| compound | symmetry | system | functional | remark | ΔEf [eV] |
|---|---|---|---|---|---|
| ZrRuSi | Cc | V_Zr⁰ defect (9-fold site), 36-atom cell, from the pure elements | optB88-vdW | doubtful: it includes the strain energy of another functional's geometry | 3.53 |
| CaPt2B2C | I4/mmm | Pt_B⁰ defect, 30-atom cell, from the pure elements | SOGGA | doubtful: it includes the strain energy of another functional's geometry | 2.84 |
| Pb6Se5Te | C2/m | Se_Pb⁰ defect (site 1 of 2), 36-atom cell, from the pure elements | DFT (r2SCAN) | doubtful | 2.17 |
| PtAu15 | P-6m2 | neutral Au vacancy (site 3 of 5), 32-atom cell, Au-rich | DFT (PBEsol) | - | 0.79 |